Calculated properties

## Au3GaAl8 [Pm-3m], interstitial H
r²SCAN results
volume that one added H atom takes up: 8.1 Å³
change of the cell's net moment with one H atom added: 0.00 μB

## Ni$_{2}$PtGa$_{3}$ [P-3m1, no. 164], without spin polarization
r²SCAN results
formation energy: -0.4 eV per atom

## La3Mg4Cd4Hf2Ta3O24 [P1]
HSEsol results
calculated least direct gap: 4.82 eV
density: 7.75 g/cm³
energy above competing phases: 58 meV/atom

## Sr$_{3}$WN$_{4}$ [P-42$_{1}$c, no. 114]
r²SCAN+rVV10 results
magnetic moment: 0.0 μB per atom

## InMo$_{3}$Te$_{3}$ [P6$_{3}$/m, no. 176]
r²SCAN+rVV10 results
magnetic moment: 0.0 μB per atom

## TlGd$_{4}$Al$_{3}$Ta$_{2}$O$_{16}$ [Pc, no. 7]
r²SCAN+rVV10 results
remark: the magnetic order is undecided
largest atomic moment: 6.86 μB
magnetisation: 0.26 T
lead of parallel spins over the best other order: -3 meV per magnetic atom

## Ir$_{5}$Ge [C2/m, no. 12]
r²SCAN results
density: 20.09 g/cm³
energy above competing phases: 194 meV/atom
cohesive energy: 6.50 eV/atom
states at Fermi level: 0.76 per eV per atom

## ordered Sr$_{0.5}$Ca$_{0.5}$O [I4$_{1}$/amd, no. 141]
r²SCAN results
volume: 16 Å³ per atom

## Ni$_{6}$Cu$_{3}$InGa$_{2}$ [P-3m1, no. 164]
r²SCAN results
density: 9.24 g/cm³
energy above competing phases: 68 meV/atom
cohesive energy: 4.12 eV/atom
states at Fermi level: 0.53 per eV per atom

## SrSnAs$_{2}$ [I4/mcm, no. 140]
r²SCAN+rVV10 results
calculated band gap: 0.1 eV

## SrRuO$_{4}$ [I4$_{1}$/a, no. 88]
HSE06 results
calculated band gap: 2.2 eV

## (102) Al$_{3}$BN$_{4}$ surface [I-42m, no. 121]
r²SCAN results
surface energy: 2.2 J/m²

## Mg2SnSiAs4 [I-4]
r²SCAN+rVV10 results
elongation of the equilibrium shape: 1
flatness of the equilibrium shape: 1.05
share of the equilibrium shape on its main form of face: 35 %
mean surface energy of the equilibrium shape: 0.84 J/m²
formation energy of a 5 nm particle: -0.235 eV per atom
sphericity of the equilibrium shape: 0.94

## ScAl$_{19}$As$_{20}$ [P-4, no. 81]
r²SCAN results
shear modulus: 40 GPa
Young's modulus: 103 GPa

## CaGdO$_{2}$ [R-3m, no. 166]
r²SCAN results
calculated band gap: 0.0 eV

## K$_{2}$SnMo$_{2}$O$_{8}$ [P1, no. 1]
HSE06 results
calculated least direct gap: 4.23 eV
calculated band gap with spin-orbit coupling: 4.20 eV
density: 3.77 g/cm³

## (001) CaZnO$_{2}$ surface [Pnma, no. 62]
r²SCAN results
surface energy: 1.4 J/m²

## Cs$_{2}$RbLaF$_{6}$ [P2$_{1}$/c, no. 14]
r²SCAN results
density: 4.18 g/cm³
cohesive energy: 4.65 eV/atom

## ordered GaTe$_{0.5}$Se$_{0.5}$ [P6$_{3}$mc, no. 186]
HSE06+D3 results
formation energy: -0.5 eV per atom

## (100) Pb$_{8}$Bi$_{9}$Te$_{9}$ surface [C2/m, no. 12]
rev-vdW-DF2 results
surface energy: 0.3 J/m²

## CrFeCo$_{2}$ [Ama2, no. 40]
r²SCAN results
formation energy: 0.1 eV per atom

## Ba$_{3}$Rh$_{2}$O$_{9}$ [P6$_{3}$/mmc, no. 194]
r²SCAN results
formation energy: -1.8 eV per atom

## LiTlBa$_{2}$Te$_{3}$ [Cmce, no. 64]
r²SCAN+rVV10 results
volume: 37 Å³ per atom

## AcRhSi3 [C2/m], (112) surface
r²SCAN results
work function: 3.6 eV

## KZr$_{2}$S$_{3}$ [P-3m1, no. 164]
r²SCAN results
formation energy: -1.8 eV per atom

## Ge$_{9}$Se$_{6}$S$_{2}$ [R-3m, no. 166], without spin polarization
r²SCAN+rVV10 results
density: 4.83 g/cm³
cohesive energy: 3.55 eV/atom
states at Fermi level: 0.25 per eV per atom

## Cd2O(O2) [R-3m]
r²SCAN results
density: 6.95 g/cm³
energy above competing phases: 152 meV/atom
cohesive energy: 2.99 eV/atom

## LaYAl2O6 [Pmc21]
r²SCAN results
volume: 11 Å³ per atom

## (110) Rb$_{2}$BrClF$_{8}$ surface [Immm, no. 71]
r²SCAN results
surface energy: 0.2 J/m²

## BaPdS [P2$_{1}$3, no. 198], without spin polarization
r²SCAN results
formation energy: -1.3 eV per atom

## ScCoAl [Pnma, no. 62]
PBEsol results
shear modulus: 39 GPa
Young's modulus: 106 GPa

## MgAu2SnO4 [Pnnm]
the study of doping limits (r²SCAN, against HSE06's band edges) results
n-type doping limit below the conduction-band bottom: 1.07 eV
p-type doping limit above the valence-band top: -1.25 eV